Calculated properties

Within r2SCAN, Sr2CaWO6 (Fm-3m) is found to have a 5d-projected electron count per W site in the occupied bands of 3.0, a normalized first moment of the occupied W 5d projected density of states about the VBM of -4.17 eV, a 2p-projected electron count per O site in the occupied bands of 5.1 and a normalized first moment of the occupied O 2p projected density of states about the VBM of -1.97 eV.

Within r2SCAN+U, Cs2NpF8 (I4/mmm) is found to have a 5p-projected electron count per Cs site in the occupied bands of 6.0, a normalized first moment of the occupied Cs 5p projected density of states about the VBM of -4.87 eV, a 6d-projected electron count per Np site in the occupied bands of 1.3, a normalized first moment of the occupied Np 6d projected density of states about the VBM of -3.63 eV, a 5f-projected electron count per Np site in the occupied bands of 3.2 and a normalized first moment of the occupied Np 5f projected density of states about the VBM of -2.10 eV.

EuB4O7 (Pmn21) was studied in r2SCAN, where its 2p-projected electron count per O site in the occupied bands equals 4.1 and its normalized first moment of the occupied O 2p projected density of states about the VBM equals -7.49 eV.

Within r2SCAN, YCuZnAl (F4̄3m, no. 216) is found to have a 3p-projected electron count per Al site in the occupied bands of 2.8 and an E_F-referenced center of mass of the occupied Al 3p partial DOS of -3.05 eV.

Within r2SCAN+rVV10, Li₃PaNp₂Te₆ (C2/m, no. 12) is found to have a 6d-projected electron count per Pa site in the occupied bands of 2.5, a 5f-projected electron count per Pa site in the occupied bands of 1.9, an E_F-referenced center of mass of the occupied Pa 5f partial DOS of -0.94 eV, a 6d-projected electron count per Np site in the occupied bands of 2.1, a 5f-projected electron count per Np site in the occupied bands of 4.2 and an E_F-referenced center of mass of the occupied Np 5f partial DOS of -1.55 eV.

C₂₀H₁₈I₄N₄O₂ (P1̄, no. 2) was studied in r2SCAN+rVV10, where its 2p-projected electron count per N site in the occupied bands equals 3.5, its normalized first moment of the occupied N 2p projected density of states about the VBM equals -4.85 eV, its 5p-projected electron count per I site in the occupied bands equals 4.8 and its normalized first moment of the occupied I 5p projected density of states about the VBM equals -2.26 eV.

LaIrGa₄ (Cmcm, no. 63) was studied in r2SCAN, where its 4s-projected electron count per Ga site in the occupied bands equals 1.1, its E_F-referenced center of mass of the occupied Ga 4s partial DOS equals -6.27 eV, its 4p-projected electron count per Ga site in the occupied bands equals 1.9 and its E_F-referenced center of mass of the occupied Ga 4p partial DOS equals -3.30 eV.

Within r2SCAN, cubic Laves phase ThOs₂ is found to have a 6d-projected electron count per Th site in the occupied bands of 2.8, an E_F-referenced center of mass of the occupied Th 6d partial DOS of -3.15 eV, a 5f-projected electron count per Th site in the occupied bands of 0.7, an E_F-referenced center of mass of the occupied Th 5f partial DOS of -1.92 eV, a 5d-projected electron count per Os site in the occupied bands of 6.8 and an E_F-referenced center of mass of the occupied Os 5d partial DOS of -2.86 eV.

Within r2SCAN, Ir4Zn2GaGe (P4/mmm) is found to have a 5d-projected electron count per Ir site in the occupied bands of 8.3, an E_F-referenced center of mass of the occupied Ir 5d partial DOS of -3.31 eV, a 3d-projected electron count per Zn site in the occupied bands of 10, an E_F-referenced center of mass of the occupied Zn 3d partial DOS of -7.70 eV, a 4s-projected electron count per Ga site in the occupied bands of 1.2 and an E_F-referenced center of mass of the occupied Ga 4s partial DOS of -8.47 eV.

Within r2SCAN, TiMnAs₂ (P3̄m1, no. 164) is found to have a 3d-projected electron count per Ti site in the occupied bands of 2.9, an E_F-referenced center of mass of the occupied Ti 3d partial DOS of -2.26 eV, a 3d-projected electron count per Mn site in the occupied bands of 5.5, an E_F-referenced center of mass of the occupied Mn 3d partial DOS of -3.34 eV, a 4s-projected electron count per As site in the occupied bands of 1.7 and an E_F-referenced center of mass of the occupied As 4s partial DOS of -11.38 eV.

Within r2SCAN, Pd₆AgBi₂ (C2/m, no. 12) is found to have a 6p-projected electron count per Bi site in the occupied bands of 3.1 and an E_F-referenced center of mass of the occupied Bi 6p partial DOS of -4.17 eV.

Within r2SCAN, Ca₂Ga₂GeO₇ (P2₁, no. 4) is found to have a 4p-projected electron count per Ge site in the occupied bands of 1.0, a normalized first moment of the occupied Ge 4p projected density of states about the VBM of -3.68 eV, a 2p-projected electron count per O site in the occupied bands of 5.1 and a normalized first moment of the occupied O 2p projected density of states about the VBM of -1.86 eV.

NbSe₂ (R3̄m, no. 166) was studied in r2SCAN+rVV10, where its 4d-projected electron count per Nb site in the occupied bands equals 4.1, its 4p-projected electron count per Se site in the occupied bands equals 4.3 and its E_F-referenced center of mass of the occupied Se 4p partial DOS equals -3.44 eV.

Hf₂NbTe₂ (I4/mmm, no. 139) was studied in r2SCAN+rVV10, where its 5d-projected electron count per Hf site in the occupied bands equals 3.0, its E_F-referenced center of mass of the occupied Hf 5d partial DOS equals -2.36 eV, its 4d-projected electron count per Nb site in the occupied bands equals 4.3, its E_F-referenced center of mass of the occupied Nb 4d partial DOS equals -1.67 eV, its 5s-projected electron count per Te site in the occupied bands equals 1.7 and its E_F-referenced center of mass of the occupied Te 5s partial DOS equals -12.14 eV.

Y₂ScRuGa₃Ge₂ (Amm2, no. 38) was studied in r2SCAN, where its 4d-projected electron count per Y site in the occupied bands equals 2.1, its E_F-referenced center of mass of the occupied Y 4d partial DOS equals -2.65 eV, its 3d-projected electron count per Sc site in the occupied bands equals 1.7, its E_F-referenced center of mass of the occupied Sc 3d partial DOS equals -2.00 eV, its 4d-projected electron count per Ru site in the occupied bands equals 7.5 and its E_F-referenced center of mass of the occupied Ru 4d partial DOS equals -1.94 eV.

MgCN₂ (Pnma, no. 62) was studied in r2SCAN, where its 2p-projected electron count per C site in the occupied bands equals 1.9, its normalized first moment of the occupied C 2p projected density of states about the VBM equals -4.93 eV, its 2p-projected electron count per N site in the occupied bands equals 4.2 and its normalized first moment of the occupied N 2p projected density of states about the VBM equals -3.32 eV.

Ra3MgTa2O9 (P-3m1) was studied in r2SCAN, where its 5d-projected electron count per Ta site in the occupied bands equals 2.4, its normalized first moment of the occupied Ta 5d projected density of states about the VBM equals -3.06 eV, its 2p-projected electron count per O site in the occupied bands equals 5.1 and its normalized first moment of the occupied O 2p projected density of states about the VBM equals -1.74 eV.

Li2SnP2O7 (P-1) was studied in r2SCAN, where its 5s-projected electron count per Sn site in the occupied bands equals 1.8, its normalized first moment of the occupied Sn 5s projected density of states about the VBM equals -3.16 eV, its 5p-projected electron count per Sn site in the occupied bands equals 1.0, its normalized first moment of the occupied Sn 5p projected density of states about the VBM equals -3.73 eV, its 3p-projected electron count per P site in the occupied bands equals 1.1 and its normalized first moment of the occupied P 3p projected density of states about the VBM equals -5.94 eV.

NaAc₂InS₅ (Cmc2₁, no. 36) was studied in r2SCAN, where its 3p-projected electron count per S site in the occupied bands equals 4.7 and its normalized first moment of the occupied S 3p projected density of states about the VBM equals -1.79 eV.

Within r2SCAN, Ti₃Sn₇O₂₀ (Cmmm, no. 65) is found to have a 2p-projected electron count per O site in the occupied bands of 5.0 and a normalized first moment of the occupied O 2p projected density of states about the VBM of -2.59 eV.

Sr₁₆Mn₈O₂₉ (P1, no. 1) was studied in r2SCAN+U, where its 3d-projected electron count per Mn site in the occupied bands equals 4.9, its normalized first moment of the occupied Mn 3d projected density of states about the VBM equals -3.49 eV, its 2p-projected electron count per O site in the occupied bands equals 5.2 and its normalized first moment of the occupied O 2p projected density of states about the VBM equals -2.19 eV.

Cu₃HfTe₄ (P4̄3m, no. 215) was studied in r2SCAN+rVV10, where its 3d-projected electron count per Cu site in the occupied bands equals 9.7, its E_F-referenced center of mass of the occupied Cu 3d partial DOS equals -2.38 eV, its 5d-projected electron count per Hf site in the occupied bands equals 3.1, its E_F-referenced center of mass of the occupied Hf 5d partial DOS equals -2.36 eV, its 5s-projected electron count per Te site in the occupied bands equals 1.8 and its E_F-referenced center of mass of the occupied Te 5s partial DOS equals -10.93 eV.

Within r2SCAN, MgPt₅Au₂ (I4/mmm, no. 139) is found to have a 5d-projected electron count per Pt site in the occupied bands of 9.1, an E_F-referenced center of mass of the occupied Pt 5d partial DOS of -3.13 eV, a 5d-projected electron count per Au site in the occupied bands of 9.7 and an E_F-referenced center of mass of the occupied Au 5d partial DOS of -4.38 eV.

Within r2SCAN, ScZr₃Fe₈ (R3m, no. 160) is found to have a 3d-projected electron count per Sc site in the occupied bands of 1.9, an E_F-referenced center of mass of the occupied Sc 3d partial DOS of -1.87 eV, a 4d-projected electron count per Zr site in the occupied bands of 3.2, an E_F-referenced center of mass of the occupied Zr 4d partial DOS of -2.30 eV, a 3d-projected electron count per Fe site in the occupied bands of 6.8 and an E_F-referenced center of mass of the occupied Fe 3d partial DOS of -2.50 eV.